When the hydrogen–hydrogen complex (H_i–H_i) in polar orthorhombic hafnium oxide [Pca2_1] (charge +1, spin 1/2, about C1 symmetry, nucleus: Hf with 7 O at 2.05 to 2.22 Å, 4.63 Å from the atom with the most spin) is calculated with PBEsol on HSE06 geometries (remark: hardly checked against measurements for such a metal; this charge is never the stable one; the electron may be partly the host's own; the orbital term is left out, and may be large; the isotropic part lacks core polarization), the isotropic ¹⁷⁷Hf hyperfine coupling a is 38.1 MHz and the axial ¹⁷⁷Hf hyperfine coupling b (A∥ = a + 2b) is 1.02 MHz.